Calculations on a two-dimensional crystal of skippenite (Bi2Se2Te) in R-3m, no. 166 (3 layers) with r²SCAN+D4 yield an electron affinity of 4.75 eV.

Calculations on a sheet of CrSiTeS2 with DFT-HSE06 (remark: not the ground state) yield an electron affinity of 4.26 eV.

With DFT-PBE, we obtain for the ZrHfCN (11-20) surface in P3m1, no. 156 (4.8 Å film) a surface formation energy of 2.75 J/m2.

With SevenNet-l3i5 (machine-learned potential), we obtain for ZnHgSeTe in P3m1, no. 156 (remark: without LO-TO splitting) a highest optical phonon frequency at Γ of 180 1/cm.

With DFT (LDA), we obtain for a neutral Te-on-Ti antisite (12-fold site) in Ti5Te4 in I4/m (27-atom cell, Te-rich) (remark: doubtful: it includes the strain energy of another functional's geometry) a formation energy E_f of 0.04 eV.

Calculations on the phenacite-type Ge3N4 (0001) surface (7.8 Å film) with PBE+D3 yield an electron affinity of 5.17 eV.

Calculations on the (110) surface of CuTe in Fm-3m (3.8 Å film) with DFT-r2SCAN yield a vacuum work function of 5.13 eV.

Calculations on the (110) surface of Ca2SrPBi in P4/mmm (6.1 Å film) with DFT-PBE yield a calculated direct gap Eg,dir of 0.887 eV.

With PET-OMat-S (machine-learned potential), we obtain for a neutral Hf antisite on the Zr site (HfZr) in ordered Hf0.5Zr0.5O2 in P-4m2, no. 115 (24-atom cell, from the pure elements) a formation energy E_f of -0.27 eV.

With DFT-PBE, we obtain for Ir substituting for Pt (next to 4 Co and 8 Cu) in Co3Pt2Cu3 in P-4m2 (12.5% Ir) an average DOS within approximately ±0.4 eV of the Fermi level of 1.045 states/eV per atom, a DOS spin polarization near EF of -63.48 %, a total magnetization of the cell of 25.41 μ_B and a largest atomic spin magnetic moment of 1.869 μ_B.

With DFT-r2SCAN, we obtain for a neutral missing In atom (VIn) in InAlO3 in R3c, no. 161 (40-atom cell) a total magnetization of the cell of 3 μ_B and a largest atomic spin magnetic moment of 0.608 μ_B.

Calculations on the Ni2LaB2C (100) surface in I4/mmm, no. 139 (3.8 Å film) with DFT-PBE yield a mean nearest-neighbour distance of 1.828 angstrom, a vertical distance between the film's topmost and bottommost nuclei of 1.868 angstrom and a shortest interatomic contact of 1.464 angstrom.

With PBE+D3(BJ), we obtain for neutral interstitial Ta (Ta_i) in MoTaS3Te in P3m1, no. 156 (24-atom cell, from the pure elements) a formation energy E_f of -0.56 eV.

Calculations on a Pt-for-Ni substitution (PtNi) (next to 8 Ni and 4 Si) in GaNi6Si in P4/mmm, no. 123 (16.7% Pt) with DFT-PBE (remark: doubtful) yield an average DOS within approximately ±0.4 eV of the Fermi level of 0.692 states/eV per atom and a DOS spin polarization near EF of -21.79 %.

Calculations on a two-dimensional crystal of 1T-HfSe2 (3 layers) with revPBE yield an ionisation energy of 5.49 eV.

With DFT-HSE06, we obtain for HfTiO4 in Pmmm a calculated band gap of 3.32 eV. Experimentally, HfTiO4 (orthorhombic, Pbcn) has an optical gap of 3.42 eV (film, annealed, indirect allowed transition, XPS Hf:Ti 0.38:0.62, optical absorption).

With DFT-PBE, we obtain for a C-for-Ge substitution (CGe) in 2H-Si0.5Ge0.5 (1 in 24) (remark: doubtful: it includes the strain energy of another functional's geometry) an energy of substitution of 1.34 eV.

Calculations on a (001)-oriented slab of ZrSi2 (about 9 Å thick, with Hf for the outermost Zr) with DFT-PBE yield a mean nearest-neighbour distance of 2.540 angstrom, a thickness between the outermost atoms of 7.633 angstrom and a nearest-neighbour distance from a substitution site to the rest of the slab of 2.662 angstrom.

With DFT-r2SCAN, we obtain for the (110) surface of HfTiSi4 in F222 (4.2 Å film) a vacuum work function of 3.57 eV.

With DFT-PBE, we obtain for Pt3CaBaO8 in R3m, no. 160 (remark: doubtful: it includes the strain energy of another functional's geometry) a ΔE_mix vs. R-3m Ca2Pt3O8 and R-3m Ba2Pt3O8 of 26.14 meV atom⁻¹.

With PW91, we obtain for Sc substituting for Hf (site 2 of 3) in Hf2TiC3 in P2/m (25% Sc) an average DOS within approximately ±0.4 eV of the Fermi level of 0.219 states/eV per atom.

Calculations on Li5NaS6 in Amm2, no. 38 with PET-OMat-S (machine-learned potential) yield an E_form of -0.89 eV per atom.

With r²SCAN+D4, we obtain for a two-dimensional crystal of BiAsSeTe2 in R3m, no. 160 (1 layer) (remark: doubtful) an electron affinity of 4.38 eV.

With DFT-PBEsol, we obtain for Ga3AlPAs3 in Pm an a of 5.598 angstrom, a unit cell dimension b of 3.970 angstrom and a lattice constant c of 7.944 angstrom.